Calculated properties

| compound | space group | system | functional | formation energy ΔE_f with the Fermi level at the center of the bandgap [eV] |
|---|---|---|---|---|
| orthorhombic Ag2CdSnSe2S2 | No. 42 | Ag vacancy, growth conditions most conducive to defect formation | r2SCAN+rVV10 with HSE06 band edges | 0.47 |